Relaxed structures from a DFT study of Ba on Al's site in Al8SbAs7 (F-43m)

They can include metastable forms and reference structures, such as a clean host or a free molecule. Learned potentials proposed many of the starting structures, and made any amorphous part.

A periodic cell (Al63As56BaSb8, charge -1), relaxed in r2SCAN with forces of up to 0.18 eV/Å left:
128
Lattice="-11.485 0 11.485 0 11.485 11.485 -11.485 11.485 0" pbc="T T T"
As -2.865 2.864 0.015
As -8.625 8.623 0.019
As -2.871 0.11 2.768
As -11.376 8.611 2.769
As -5.742 2.868 2.874
As -8.616 5.742 2.874
As -2.871 5.735 2.868
As -5.748 8.613 2.867
Al -4.31 4.308 4.308
Al -7.178 7.176 4.307
Al -10.051 10.062 4.299
Al -12.906 12.921 4.301
As -13.784 9.181 5.185
As -8.61 2.873 5.738
As -2.87 2.867 5.735
As -5.742 5.744 5.74
As -8.619 8.616 5.735
As -2.869 8.616 5.746
As -11.389 11.58 5.743
As -8.617 14.353 5.743
Sb -11.482 17.226 5.742
Al -12.805 10.164 7.15
Al -7.174 4.31 7.172
Al -10.004 7.24 7.23
Al -4.309 7.176 7.173
Al -7.241 9.994 7.235
Al -15.728 12.965 7.23
Al -10.01 12.96 7.178
Al -12.977 15.729 7.236
As -8.65 0.053 8.616
As -11.435 2.837 8.611
As -5.742 2.867 8.606
As -8.618 5.741 8.606
As -2.868 5.75 8.614
As -11.509 8.609 8.613
As -5.735 8.617 8.612
As 0.001 8.615 8.614
As -14.36 11.46 8.615
As -8.614 11.491 8.618
As -2.868 11.484 8.614
As -11.479 14.355 8.618
As -5.751 14.356 8.618
As -8.615 17.216 8.62
As -14.181 5.551 8.813
As -17.436 8.8 8.836
Al -7.237 7.237 9.986
Al -9.997 9.987 9.983
Al -12.98 12.971 9.986
Al -15.731 15.731 9.987
Al -10.049 4.31 10.053
Al -12.885 7.125 10.097
Al -15.844 10.088 10.104
Al -4.307 10.058 10.056
Al -18.659 12.923 10.055
Al -7.174 12.913 10.051
Al -10.057 15.794 10.053
Al -12.911 18.663 10.057
Sb -11.481 0.006 11.479
As -8.608 2.878 11.478
As -11.443 5.742 11.518
Sb -5.737 5.747 11.483
As -14.359 8.609 11.469
As -8.611 8.619 11.485
As -2.866 8.62 11.485
As -17.23 11.527 11.521
Sb -11.487 11.479 11.488
As -5.748 11.486 11.482
As -14.35 14.356 11.485
As -8.616 14.351 11.483
As -11.483 17.222 11.482
Sb -5.748 17.219 11.486
Al -12.909 4.312 12.912
Al -10.05 7.182 12.915
Al -7.168 10.048 12.919
Al -18.659 10.06 12.915
Al -15.788 12.918 12.915
Al -4.32 12.961 12.871
Al -12.918 15.798 12.918
Al -10.01 18.649 12.873
Al -15.735 7.234 12.971
Al -12.988 9.98 12.977
Al -21.473 12.985 12.975
Al -9.99 12.976 12.983
Al -18.718 15.734 12.978
Al -7.239 15.73 12.988
Al -15.728 18.726 12.984
Al -12.967 21.486 12.984
As -8.644 5.751 14.317
As -17.217 14.324 14.318
As -11.484 2.88 14.353
As -11.481 8.616 14.358
As -20.093 11.487 14.352
As -14.352 11.488 14.356
As -8.612 11.473 14.359
As -11.494 14.354 14.359
As -14.357 17.223 14.366
As -17.228 20.095 14.371
Al -12.864 18.747 15.608
Al -15.701 21.59 15.609
Al -12.978 7.233 15.732
Al -15.736 9.992 15.73
Al -18.719 12.987 15.727
Al -7.227 12.964 15.74
Al -21.468 15.736 15.728
Al -10.004 15.741 15.74
Al -10.05 10.043 15.804
Al -12.924 12.917 15.803
Al -15.835 15.753 15.763
Al -18.699 18.614 15.764
As -17.422 17.026 17.044
Sb -17.229 11.489 17.226
As -11.484 11.483 17.223
As -14.357 14.364 17.227
Sb -11.52 17.231 17.236
As -20.086 20.096 17.227
Sb -17.223 22.932 17.237
Ba -15.538 18.914 18.409
Al -10.05 12.919 18.649
Al -18.684 15.769 18.645
Al -12.913 10.056 18.661
Al -15.735 12.985 18.723
Al -21.467 18.719 18.723
Al -12.947 15.685 18.77
Al -18.774 21.51 18.774
Al -12.973 12.988 21.474
Al -15.722 15.698 21.51
Al -18.765 18.728 21.521
Al -21.469 21.482 21.475

A periodic cell (Al63As56BaSb8, atomic moments summing to 0.5 μB), relaxed in r2SCAN with forces of up to 0.12 eV/Å left:
128
Lattice="-11.485 0 11.485 0 11.485 11.485 -11.485 11.485 0" pbc="T T T"
Sb -11.488 11.484 0.028
As -2.846 2.784 0.105
As -8.707 8.643 0.11
As -5.737 2.891 2.852
As -8.593 5.747 2.851
As -2.871 5.742 2.87
As -11.49 8.614 2.898
As -5.743 8.615 2.87
As -14.355 11.48 2.899
As -8.618 11.488 2.9
As -11.482 14.352 2.901
Al -4.311 4.313 4.312
Al -7.171 7.173 4.311
Al -10.061 10.055 4.326
Al -12.914 12.908 4.327
As -8.608 2.874 5.737
As -2.876 2.871 5.741
As -5.74 5.745 5.745
Sb -0.002 5.745 5.743
As -8.613 8.61 5.739
As -2.868 8.617 5.75
As -14.311 8.653 5.718
Sb -5.74 11.483 5.742
As -11.47 11.498 5.761
As -8.639 14.328 5.769
Al -12.914 10.051 7.129
Al -7.174 4.311 7.173
Al -9.983 7.223 7.24
Al -4.308 7.177 7.178
Al -7.232 9.986 7.237
Al -10.059 12.909 7.191
Al -15.747 12.984 7.24
Al -12.984 15.738 7.237
As -8.681 0.073 8.632
As -11.416 2.809 8.63
As -5.75 2.878 8.622
As -8.606 5.734 8.622
As -2.87 5.751 8.62
As -11.483 8.612 8.607
As -5.733 8.614 8.62
As -0.006 8.619 8.619
As -14.356 11.484 8.606
As -8.604 11.486 8.617
As -2.865 11.477 8.62
As -11.482 14.364 8.616
As -13.851 5.263 9.011
As -17.732 9.144 9.043
Al -7.23 7.236 10
Al -9.98 9.985 9.992
Al -7.16 12.915 10.047
Al -12.981 12.987 9.991
Al -15.732 15.738 10
Al -10.052 15.807 10.046
Al -10.034 4.303 10.064
Al -12.776 7.151 10.139
Al -4.305 10.051 10.064
Al -15.813 10.202 10.149
Al -18.667 12.938 10.064
Al -12.917 18.664 10.063
As -14.371 8.599 11.43
As -8.608 8.613 11.499
Sb -11.478 11.491 11.475
As -5.738 11.486 11.491
As -20.097 14.359 11.5
As -14.354 14.36 11.496
As -8.605 14.362 11.462
Sb -17.227 17.226 11.498
As -11.482 17.23 11.489
As -14.354 20.099 11.493
As -11.405 5.723 11.572
As -17.249 11.569 11.575
Al -12.982 9.987 12.948
Al -7.163 10.049 12.92
Al -12.917 15.804 12.918
Al -7.217 15.752 12.934
Al -12.9 4.3 12.951
Al -15.73 7.241 12.974
Al -10.012 7.178 12.958
Al -18.67 10.07 12.952
Al -4.314 12.87 12.97
Al -21.474 12.982 12.998
Al -15.789 12.959 12.959
Al -9.98 12.986 12.972
Al -18.719 15.735 12.996
Al -15.733 18.721 12.996
Al -10.101 18.654 12.971
Al -12.983 21.471 13.003
As -11.491 8.618 14.339
As -14.35 11.479 14.339
As -11.484 14.356 14.348
As -8.61 11.482 14.351
As -17.222 14.358 14.367
As -20.097 17.23 14.368
As -14.351 17.221 14.365
As -17.231 20.101 14.369
Al -12.977 7.243 15.732
Al -15.725 9.993 15.732
Al -18.722 12.991 15.748
Al -7.232 12.994 15.716
Al -21.464 15.731 15.75
Al -9.972 15.734 15.714
Al -13 18.752 15.748
Al -15.698 21.45 15.749
Al -10.064 10.055 15.777
Al -12.912 12.904 15.777
Al -15.821 15.803 15.789
Al -18.649 18.627 15.789
As -17.302 17.147 17.139
As -8.625 8.61 17.196
As -11.482 11.485 17.215
Sb -5.734 11.49 17.205
As -14.357 14.34 17.195
Sb -11.473 17.234 17.204
Al -10.053 12.922 18.634
Al -18.667 15.783 18.601
Al -12.909 10.059 18.657
Al -15.717 12.971 18.716
Al -12.857 15.606 18.652
Al -21.481 18.737 18.716
Al -18.854 21.601 18.654
Ba -15.873 18.598 19.414
As -17.217 14.359 20.084
As -20.092 17.235 20.083
Al -12.968 12.965 21.486
Al -21.493 21.488 21.487
Al -15.686 15.59 21.565
Al -18.876 18.766 21.575
Sb -17.194 17.262 22.894

A periodic cell (Al63As56BaSb8, charge -1), relaxed in r2SCAN:
128
Lattice="-11.485 0 11.485 0 11.485 11.485 -11.485 11.485 0" pbc="T T T"
Sb -0.009 0.004 0.006
As -2.876 2.836 0.052
As -8.699 8.609 0.093
As -2.877 0.057 2.833
As -11.454 8.62 2.848
As -0.015 2.88 2.884
As -2.885 5.74 2.873
As -5.758 8.617 2.87
As -8.619 11.488 2.881
Al -4.321 4.31 4.314
Al -7.184 7.176 4.31
Al -10.059 10.063 4.313
Al -12.921 12.921 4.315
As -14.11 8.822 5.51
As -2.884 2.866 5.746
As -5.751 5.744 5.747
As -8.623 8.614 5.74
As -11.447 11.532 5.746
Sb -5.748 11.489 5.746
Sb -0.01 5.746 5.753
As -2.878 8.62 5.753
As -8.655 14.326 5.76
Al -12.862 10.093 7.131
Al -7.183 4.307 7.179
Al -10.006 7.23 7.233
Al -4.318 7.177 7.179
Al -7.244 9.993 7.238
Al -10.058 12.922 7.187
Al -15.746 12.967 7.246
Al -12.99 15.733 7.245
As -8.705 0.101 8.616
As -11.469 2.86 8.622
As -5.755 2.868 8.622
As -8.623 5.736 8.617
As -2.879 5.751 8.625
As -11.504 8.605 8.613
As -5.745 8.615 8.621
As -0.006 8.621 8.628
As -14.364 11.454 8.607
As -8.622 11.484 8.622
As -2.876 11.483 8.62
As -11.494 14.353 8.626
As -5.751 14.356 8.621
As -8.611 17.218 8.615
As -14.153 5.531 8.811
As -17.728 9.114 9.126
Al -7.245 7.233 9.999
Al -10 9.977 9.989
Al -12.995 12.966 9.991
Al -15.74 15.731 10.002
Al -10.063 4.313 10.064
Al -12.88 7.125 10.09
Al -4.314 10.056 10.062
Al -18.677 12.925 10.07
Al -7.174 12.911 10.052
Al -10.059 15.796 10.055
Al -12.917 18.663 10.066
Al -15.826 10.152 10.16
As -8.623 2.883 11.496
As -11.458 5.742 11.528
As -14.366 8.604 11.469
As -8.622 8.611 11.498
Sb -11.489 11.478 11.487
As -5.752 11.48 11.493
As -14.358 14.35 11.495
As -8.617 14.351 11.481
Sb -17.232 17.227 11.496
As -11.489 17.22 11.491
As -14.361 20.099 11.493
As -17.23 11.572 11.57
Al -12.923 4.312 12.924
Al -10.063 7.176 12.927
Al -7.172 10.04 12.925
Al -18.673 10.066 12.919
Al -4.324 12.923 12.92
Al -12.922 15.792 12.915
Al -10.084 18.653 12.947
Al -15.75 7.238 12.971
Al -12.994 9.986 12.977
Al -21.488 12.986 12.991
Al -15.803 12.956 12.957
Al -9.993 12.974 12.983
Al -18.732 15.74 12.998
Al -7.233 15.739 12.97
Al -15.733 18.716 12.996
Al -12.984 21.484 12.991
As -8.658 5.753 14.338
As -11.489 8.618 14.361
As -14.359 11.492 14.357
As -8.615 11.47 14.363
As -17.229 14.351 14.357
As -11.491 14.351 14.359
As -5.752 14.352 14.364
As -14.352 17.211 14.363
As -8.614 17.224 14.355
As -17.232 20.092 14.374
Al -12.988 7.239 15.737
Al -15.741 9.996 15.732
Al -18.732 12.989 15.742
Al -7.229 12.958 15.75
Al -21.482 15.735 15.745
Al -9.984 15.729 15.736
Al -12.926 18.731 15.677
Al -15.685 21.514 15.676
Al -10.057 10.048 15.807
Al -12.922 12.912 15.8
Al -15.817 15.769 15.78
Al -18.696 18.615 15.769
As -17.425 17.015 17.04
As -11.487 11.487 17.229
As -8.613 14.347 17.232
As -14.354 14.355 17.222
Sb -11.495 17.216 17.22
As -20.095 20.093 17.234
Sb -17.215 22.924 17.239
Al -18.696 15.751 18.632
Al -12.917 10.061 18.667
Al -15.736 12.987 18.724
Al -10.092 12.956 18.66
Al -12.948 15.695 18.739
Al -21.48 18.724 18.734
Al -18.84 21.578 18.755
Ba -15.994 18.928 18.863
Al -12.985 12.989 21.484
Al -15.695 15.678 21.512
Al -21.47 21.488 21.489
Al -18.834 18.739 21.575
Sb -17.223 17.226 22.936

A periodic cell (Al63As56BaSb8, charge -1), relaxed in r2SCAN:
128
Lattice="-11.485 0 11.485 0 11.485 11.485 -11.485 11.485 0" pbc="T T T"
As -2.867 2.816 0.062
As -8.674 8.619 0.069
As -2.875 0.034 2.843
As -11.448 8.61 2.843
As -0.009 2.87 2.876
As -2.872 5.738 2.866
As -5.747 8.613 2.866
As -8.615 11.481 2.876
Al -4.31 4.309 4.307
Al -7.176 7.175 4.307
Al -10.057 10.057 4.308
Al -12.915 12.911 4.308
As -14.169 8.785 5.569
As -2.871 2.866 5.737
As -5.743 5.74 5.742
As -8.617 8.613 5.736
As -2.87 8.616 5.745
As -11.471 11.497 5.742
As -8.688 14.284 5.751
Al -12.888 10.077 7.147
Al -7.177 4.307 7.175
Al -10 7.232 7.234
Al -4.31 7.175 7.173
Al -7.237 9.994 7.232
Al -10.081 12.889 7.175
Al -15.735 12.968 7.238
Al -12.975 15.731 7.234
As -8.668 0.061 8.619
As -11.433 2.826 8.619
As -5.749 2.866 8.615
As -8.617 5.734 8.614
As -2.87 5.745 8.615
As -11.494 8.612 8.616
As -5.739 8.613 8.614
As 0 8.615 8.615
As -14.354 11.47 8.616
As -8.614 11.489 8.614
As -2.869 11.482 8.614
As -11.478 14.353 8.616
As -14.07 5.471 8.883
As -17.512 8.915 8.91
Al -7.238 7.234 9.995
Al -9.985 9.984 9.983
Al -7.168 12.917 10.046
Al -12.981 12.979 9.985
Al -15.733 15.729 9.994
Al -10.047 15.801 10.046
Al -10.055 4.308 10.059
Al -12.864 7.146 10.1
Al -15.819 10.113 10.112
Al -4.309 10.055 10.056
Al -18.665 12.918 10.061
Al -12.913 18.66 10.056
As -8.614 2.872 11.483
As -11.455 5.737 11.518
As -14.352 8.615 11.471
As -8.616 8.613 11.492
As -17.231 11.522 11.525
Sb -11.481 11.481 11.478
As -5.747 11.482 11.486
Sb -0.006 11.483 11.489
As -14.352 14.35 11.49
As -8.61 14.356 11.475
Sb -17.227 17.222 11.491
As -11.483 17.221 11.483
As -14.355 20.097 11.485
Al -12.913 4.307 12.918
Al -10.071 7.174 12.899
Al -7.17 10.046 12.916
Al -18.665 10.062 12.92
Al -15.795 12.906 12.903
Al -4.317 12.906 12.927
Al -12.919 15.796 12.914
Al -10.066 18.652 12.93
Al -15.735 7.236 12.964
Al -12.98 9.989 12.976
Al -21.478 12.98 12.982
Al -9.987 12.978 12.975
Al -18.726 15.729 12.985
Al -7.223 15.744 12.961
Al -15.732 18.716 12.988
Al -12.979 21.477 12.989
As -8.681 5.749 14.291
As -14.35 11.489 14.35
As -17.217 14.295 14.296
As -11.477 8.616 14.351
As -8.61 11.477 14.355
As -11.487 14.355 14.353
As -5.742 14.357 14.352
As -14.351 17.218 14.365
As -8.608 17.225 14.351
As -17.231 20.095 14.365
Al -12.975 7.238 15.728
Al -15.732 9.995 15.726
Al -18.726 12.985 15.729
Al -7.23 12.977 15.736
Al -21.474 15.729 15.728
Al -15.815 15.716 15.719
Al -9.987 15.736 15.734
Al -18.739 18.63 15.713
Al -12.938 18.749 15.694
Al -15.697 21.508 15.697
Al -10.051 10.049 15.796
Al -12.916 12.914 15.794
As -17.643 16.803 16.805
Sb -17.227 11.49 17.222
As -11.48 11.484 17.221
As -14.347 14.36 17.221
As -8.614 14.351 17.229
Sb -22.964 17.228 17.226
Sb -11.497 17.222 17.222
As -20.086 20.1 17.225
Sb -17.226 22.951 17.227
Al -18.74 15.707 18.625
Al -12.911 10.058 18.658
Al -10.057 12.921 18.656
Al -15.73 12.985 18.717
Al -12.911 15.67 18.749
Ba -15.992 18.513 18.654
Al -21.467 18.723 18.721
Al -18.79 21.55 18.755
As -17.226 14.364 20.097
As -20.08 17.228 20.096
Al -12.975 12.983 21.481
Al -15.685 15.665 21.536
Al -18.796 18.767 21.548
Al -21.475 21.483 21.482
Sb -17.219 17.233 22.931

A periodic cell (Al31As28BaSb4, charge -1), relaxed in r2SCAN with forces of up to 0.23 eV/Å left:
64
Lattice="0 11.485 0 -11.485 0 0 0 0 11.485" pbc="T T T"
Sb -11.473 0.003 0.005
As -5.737 0.04 0.023
As -8.578 2.892 0
As -11.438 5.737 0.021
As -2.837 2.809 0.066
As -8.675 8.63 0.076
Al -4.293 1.381 1.435
Al -1.408 4.31 1.431
Al -10.105 7.183 1.442
Al -7.163 10.062 1.43
Al -9.969 1.502 1.484
Al -7.192 4.277 1.486
Al -4.225 7.246 1.479
Al -1.479 9.999 1.504
As -5.703 2.808 2.795
As -8.663 5.77 2.789
As -8.6 0.001 2.87
As -2.85 0.01 2.874
As -11.469 2.872 2.868
As -2.844 5.749 2.863
As -11.476 8.623 2.878
As -5.719 8.629 2.861
Al -7.212 1.497 4.239
Al -4.287 4.237 4.216
Al -9.965 4.257 4.234
Al -7.234 7.185 4.211
Al -1.413 1.432 4.309
Al -1.487 7.278 4.262
Al -4.189 9.99 4.257
Al -10.043 10.056 4.309
As -6.261 5.212 5.177
Sb -5.718 0.004 5.738
As -8.713 2.756 5.734
As -2.831 2.9 5.744
Sb -11.458 5.752 5.73
As -8.572 8.64 5.742
As -2.829 8.644 5.712
As -0.016 11.457 5.736
Al -7.289 4.182 7.118
Al -1.441 10.026 7.142
Al -10.11 1.375 7.178
Al -4.225 1.505 7.224
Al -9.965 7.247 7.226
Al -1.38 4.202 7.261
Ba -4.794 6.763 7.299
Al -7.278 10.094 7.267
As -2.85 0.005 8.605
As -8.647 0.079 8.626
As -11.412 2.83 8.631
As -5.705 2.914 8.598
As -8.566 5.759 8.605
As -11.456 8.627 8.61
As -2.559 5.534 8.836
As -5.978 8.941 8.884
Al -7.147 1.465 10.048
Al -1.473 1.493 9.992
Al -9.97 10.009 9.994
Al -4.142 4.2 10.053
Al -10.015 4.318 10.053
Al -1.346 7.171 10.096
Al -7.29 7.32 10.066
Al -4.299 10.127 10.105
Sb -5.706 5.767 11.436
As -2.84 8.627 11.467

A periodic cell (Al63As56BaSb8, charge -1), relaxed in r2SCAN with forces of up to 0.13 eV/Å left:
128
Lattice="-11.485 0 11.485 0 11.485 11.485 -11.485 11.485 0" pbc="T T T"
As -2.877 2.824 0.053
As -8.672 8.616 0.064
As -11.445 8.611 2.834
As -0.015 2.869 2.874
As -2.879 5.736 2.868
As -5.751 8.61 2.867
As -8.618 11.479 2.875
Al -4.315 4.306 4.308
Al -7.18 7.172 4.307
Al -10.059 10.055 4.308
Al -12.921 12.911 4.309
As -14.131 8.82 5.533
As -2.878 2.862 5.739
As -5.748 5.738 5.742
Sb -0.002 5.738 5.742
As -8.623 8.608 5.736
As -2.875 8.612 5.746
As -11.463 11.508 5.742
Sb -5.747 11.485 5.739
As -8.68 14.293 5.753
Al -12.876 10.088 7.146
Al -7.181 4.304 7.175
Al -10.006 7.228 7.233
Al -4.316 7.172 7.174
Al -7.243 9.989 7.233
Al -10.075 12.898 7.177
Al -15.74 12.963 7.239
Al -12.982 15.727 7.236
As -8.672 0.057 8.614
As -5.753 2.862 8.615
As -8.623 5.731 8.613
As -2.876 5.742 8.616
As -11.498 8.608 8.614
As -5.745 8.608 8.616
As -0.006 8.611 8.614
As -14.357 11.466 8.614
As -8.618 11.483 8.616
As -2.874 11.478 8.614
As -11.483 14.352 8.617
As -5.747 14.357 8.613
As -14.107 5.491 8.86
As -17.517 8.909 8.914
Al -7.245 7.228 9.996
Al -9.993 9.98 9.987
Al -7.173 12.912 10.046
Al -12.985 12.975 9.987
Al -15.738 15.723 9.995
Al -10.05 15.798 10.046
Al -10.064 4.304 10.057
Al -12.879 7.142 10.091
Al -15.821 10.108 10.11
Al -4.315 10.051 10.056
Al -18.67 12.913 10.059
Al -12.918 18.656 10.057
As -8.623 2.867 11.481
As -11.465 5.737 11.512
As -14.359 8.61 11.469
As -8.622 8.608 11.493
As -17.232 11.52 11.522
Sb -11.487 11.478 11.484
As -5.752 11.478 11.486
Sb -0.01 11.481 11.481
As -14.356 14.346 11.491
As -8.613 14.352 11.477
Sb -17.234 17.216 11.492
As -11.486 17.218 11.483
As -14.361 20.091 11.485
Al -12.921 4.307 12.915
Al -10.074 7.168 12.903
Al -7.174 10.04 12.918
Al -18.666 10.059 12.919
Al -15.801 12.907 12.908
Al -4.322 12.91 12.92
Al -12.92 15.793 12.914
Al -10.063 18.651 12.924
Al -15.74 7.235 12.965
Al -12.986 9.982 12.976
Al -21.486 12.975 12.982
Al -9.989 12.974 12.978
Al -18.735 15.722 12.985
Al -7.228 15.739 12.966
Al -15.737 18.71 12.989
Al -12.983 21.475 12.983
As -8.679 5.744 14.3
As -14.355 11.486 14.349
As -2.877 11.525 14.318
As -17.221 14.301 14.305
As -11.482 8.612 14.352
As -8.613 11.472 14.358
As -11.49 14.351 14.356
As -5.747 14.351 14.356
As -14.351 17.216 14.365
As -8.613 17.222 14.352
As -17.232 20.091 14.367
Al -12.981 7.235 15.729
Al -15.736 9.992 15.727
Al -18.73 12.983 15.731
Al -7.23 12.967 15.742
Al -21.48 15.725 15.731
Al -15.816 15.721 15.727
Al -9.991 15.733 15.736
Al -18.735 18.623 15.721
Al -12.929 18.748 15.681
Al -15.695 21.514 15.685
Al -10.054 10.044 15.798
Al -12.921 12.909 15.794
As -17.612 16.83 16.844
As -11.484 11.481 17.221
As -8.616 14.348 17.228
As -14.353 14.355 17.219
Sb -11.506 17.218 17.223
As -20.09 20.093 17.225
Sb -17.225 22.937 17.231
Al -18.734 15.715 18.633
Ba -15.972 18.577 18.637
Al -12.916 10.055 18.657
Al -10.064 12.921 18.655
Al -15.734 12.981 18.717
Al -12.932 15.675 18.749
Al -21.473 18.718 18.721
Al -18.794 21.54 18.756
As -11.446 14.314 20.098
As -20.086 17.226 20.098
Al -12.985 12.984 21.477
Al -15.698 15.672 21.525
Al -18.795 18.759 21.545
Al -21.477 21.477 21.479
Sb -17.224 17.229 22.937

A periodic cell (Al31As28BaSb4, charge +1), relaxed in r2SCAN:
64
Lattice="0 11.485 0 -11.485 0 0 0 0 11.485" pbc="T T T"
As -11.467 5.696 0.019
As -2.9 8.687 0.003
Sb 0 11.477 0.002
As -2.847 2.746 0.104
Al -4.339 1.314 1.435
Al -7.236 4.248 1.431
Al -10.075 7.214 1.417
Al -7.211 10.088 1.379
Al -10.016 1.512 1.476
Al -1.462 4.303 1.458
Al -4.267 7.259 1.465
Al -1.507 10.029 1.518
As -5.795 2.775 2.763
As -8.67 5.706 2.812
As -5.759 8.676 2.81
As -8.658 11.477 2.835
As -2.89 0.004 2.912
As -0.037 2.872 2.867
As -2.902 5.766 2.852
As -0.012 8.618 2.852
Al -4.383 4.237 4.121
Al -7.281 1.464 4.216
Al -10.055 4.246 4.247
Al -7.314 7.345 4.167
Al -1.539 7.307 4.245
Al -1.476 1.469 4.32
Al -4.25 9.982 4.275
Al -10.116 10.088 4.286
As -6.297 5.418 5.206
Sb -5.761 0.026 5.721
As -8.741 2.766 5.7
Sb -0.034 5.78 5.731
As -2.914 8.61 5.735
As -8.657 8.684 5.722
As -0.074 11.483 5.723
As -2.925 2.973 5.762
Al -7.377 4.216 7.111
Al -1.504 10.039 7.119
Al -10.08 1.311 7.161
Al -4.273 1.509 7.217
Ba -4.326 6.188 7.225
Al -10.003 7.258 7.209
Al -7.219 10.003 7.24
Al -1.32 4.152 7.272
As -8.587 0.013 8.601
As -2.901 0.011 8.587
As -11.395 2.753 8.648
As -5.738 2.949 8.572
As -8.627 5.761 8.582
As -5.765 8.637 8.586
As -11.47 8.674 8.578
As -2.316 5.38 9.185
Al -1.506 1.448 9.989
Al -7.18 1.466 10.025
Al -10.029 4.304 10.027
Al -7.244 7.309 9.951
Al -9.974 10.024 9.981
Al -4.375 10.057 9.993
Al -4.222 4.128 10.169
Al -1.314 7.36 10.169
As -5.768 0.006 11.428
Sb -5.748 5.775 11.441
As -8.624 2.874 11.456
As -8.639 8.615 11.478

A periodic cell (Al31As28BaSb4, atomic moments summing to 0.5 μB), relaxed in r2SCAN with forces of up to 0.14 eV/Å left:
64
Lattice="0 11.485 0 -11.485 0 0 0 0 11.485" pbc="T T T"
Sb -11.476 0.015 0.003
As -5.726 0.062 0.042
As -2.839 2.851 0.021
As -8.719 8.657 0.119
Al -4.265 1.428 1.439
Al -1.385 4.303 1.404
Al -7.147 10.063 1.445
Al -9.953 1.492 1.477
Al -7.189 4.266 1.451
Al -10.132 7.17 1.459
Al -4.206 7.242 1.467
Al -1.452 9.994 1.506
As -5.714 2.835 2.81
As -11.459 2.86 2.847
As -8.654 5.735 2.777
As -2.813 5.745 2.834
As -2.838 0.01 2.857
As -11.474 8.617 2.909
As -5.7 8.613 2.851
As -8.587 11.48 2.87
Al -7.203 1.481 4.237
Al -9.971 4.241 4.218
Al -4.199 4.217 4.198
Al -7.204 7.139 4.171
Al -4.162 9.975 4.243
Al -1.382 1.405 4.291
Al -1.49 7.258 4.275
Al -10.009 10.043 4.313
As -6.055 5.293 5.277
As -8.684 2.776 5.713
As -2.796 2.862 5.719
Sb -11.439 5.744 5.717
As -8.52 8.598 5.741
As -2.841 8.614 5.728
As -11.468 11.448 5.728
Sb -5.69 11.478 5.728
Al -7.241 4.168 7.106
Al -1.422 10.015 7.124
Al -10.127 1.422 7.163
Al -4.205 1.502 7.212
Al -1.423 4.244 7.236
Al -9.956 7.238 7.215
Al -7.317 10.156 7.242
Ba -5.086 7.126 7.375
As -2.813 0.016 8.59
As -8.686 0.105 8.634
As -11.436 2.886 8.614
As -5.699 2.89 8.585
As -8.535 5.761 8.583
As -11.447 8.614 8.593
As -2.714 5.67 8.657
As -6.186 9.194 9.174
Al -7.139 1.464 10.039
Al -1.455 1.515 9.987
Al -4.137 4.236 9.976
Al -9.997 4.317 10.039
Al -1.367 7.137 10.033
Al -9.999 10.009 9.992
Al -7.361 7.284 10.161
Al -4.192 10.175 10.154
Sb -5.686 5.762 11.426
As -8.574 2.882 11.467
As -11.438 5.731 11.466
As -2.8 8.608 11.466
